Calculated properties

r²SCAN run on C2S2ScY3 in No. 156 finished: B/G ratio = 1.45, longitudinal elastic wave velocity (v_l) = 6.97 km/s, transverse elastic wave velocity v_t = 4.17 km/s, average sound velocity = 4.62 km/s, Debye temperature = 522 K, κ_L,min = 1.2 W/m·K
r²SCAN run on CoGeIr in No. 62 finished: net magnetization = 0.45 T, DOS spin polarization at E_F = -42 %
r²SCAN run on NiSn4Y in No. 65, 119Sn Mössbauer spectrum finished: mean IS (vs. CaSnO3 or SnO2) = 2.07 mm/s
r²SCAN run on RhTi2S4 in C2/m finished: average volume per atom = 16.5 Å³ per atom
r²SCAN run on Co6FeZr2 in No. 12 finished: d ln M/d ln V = 0.90, B = 162 GPa
r²SCAN run on ZrTa4Nb in P-3m1 finished: DOS at E_F with SOC = 1.43 per eV per atom, cohesion energy calculated with SO coupling = 6.91 eV per atom
r²SCAN run on TiFe5Al4 in P4/mmm finished: shear modulus μ = 97.5 GPa, modulus of elasticity = 237 GPa, negative ratio of transverse to axial strain = 0.22, volumetric mass density = 5.83 g/cc, B = 138 GPa, A^U = 0.28
r²SCAN run on CuGa2PdY in No. 119 finished: gallium 4s occupation number per atom = 1.1, normalized first moment of the occupied Ga 4s projected density of states about E_F = -6.95 eV, gallium 4p occupation number per atom = 2.5, normalized first moment of the occupied Ga 4p projected density of states about E_F = -2.80 eV
r2SCAN+U run on CrLaO4Sr in No. 107 finished: B/G ratio = 1.75, longitudinal elastic wave velocity (v_l) = 6.70 km/s, transverse elastic wave velocity v_t = 3.82 km/s, average sound velocity = 4.24 km/s, Debye temperature = 533 K, κ_L,min = 1.4 W/m·K
r²SCAN run on AlCo6Ge in No. 123 finished: 11 component of the elastic stiffness tensor in Voigt notation = 189 GPa, 12 component of the elastic stiffness tensor in Voigt notation = 142 GPa, 13 component of the elastic stiffness tensor in Voigt notation = 147 GPa, 33 component of the elastic stiffness tensor in Voigt notation = 206 GPa, 44 component of the elastic stiffness tensor in Voigt notation = 130 GPa, 66 component of the elastic stiffness tensor in Voigt notation = 132 GPa
r²SCAN run on Al2Sc2Zn15 in No. 166 finished: volume-specific absorption cross-section σ_abs/V of a small sphere in H₂O (400–700 nm) = 7.7 μm²/μm³, volume-specific absorption cross-section σ_abs/V of a small sphere in H₂O (700–1350 nm) = 3.4 μm²/μm³
r²SCAN run on CInMoSc2 in No. 123 finished: Drude plasma frequency = 2.95 eV, √⟨v_F²⟩ = 3.41 ×10⁵ m/s, ρλ = 22.2 ×10⁻¹⁶ Ω m², lowest Drude plasma frequency = 2.35 eV, max. plasma freq. = 3.89 eV, resistivity–mean free path product along the best axis = 13.8 ×10⁻¹⁶ Ω m²
r2SCAN+rVV10 run on C24H38N2O4 in No. 2 finished: nitrogen 2p occupation number per atom = 3.7, occupied N 2p band center relative to the valence band maximum = -6.80 eV
r²SCAN run on CuRu2Sc3 in No. 65 finished: scandium 3d occupation number per atom = 1.8, normalized first moment of the occupied Sc 3d projected density of states about E_F = -2.03 eV, ruthenium 4d occupation number per atom = 7.6, normalized first moment of the occupied Ru 4d projected density of states about E_F = -1.98 eV, copper 3d occupation number per atom = 9.7, normalized first moment of the occupied Cu 3d projected density of states about E_F = -3.42 eV
HSE06 run on Pu2TcN3 in Immm finished: theoretical energy band gap = 0.00 eV
r²SCAN run on Co9Si4Sm in No. 140 finished: density of electronic states at ε_F = 0.35 per eV per atom
HSE06 run on Br2Cl2PtTl2 in No. 25 finished: theoretical energy band gap = 2.12 eV
r2SCAN+rVV10 run on Ac3CeCs3S8 in No. 166 finished: ΔH_f = -2.14 eV per atom
r2SCAN+rVV10 run on MnRb2SSe2 in No. 2 finished: net magnetization = 0.00 Bohr magnetons per atom
r2SCAN+SOC run on Ca4RaTe5 in No. 12 finished: spin splitting ΔE_VB = 0.00 meV, α (VB spin splitting) = 0.00 eV Å, conduction-band spin splitting = 0.00 meV, spin-splitting coefficient α for conduction electrons = 0.00 eV Å
r²SCAN run on As2CaRh2 in No. 139 finished: ε_2^inter(0.5 eV) = 71, ε_2^inter(0.75 eV) = 42, ε_2^inter(1 eV) = 28, ε_2^inter(1.25 eV) = 17, ε_2^inter(1.5 eV) = 14, ε_2^inter(2 eV) = 16
r²SCAN run on La2Ag4Zn5 in Fmmm finished: volume-specific absorption cross-section σ_abs/V of a small sphere in H₂O (400–700 nm) = 22 μm²/μm³, volume-specific absorption cross-section σ_abs/V of a small sphere in H₂O (700–1350 nm) = 5.2 μm²/μm³
r²SCAN run on GaIn8Mg6 in No. 148 finished: minimum magnesium–gallium bond distance d_min = 2.86 Å, minimum magnesium–indium bond distance d_min = 2.97 Å
r²SCAN run on Ca6Sn2Ge in P-62m finished: ΔH_f = -0.72 eV per atom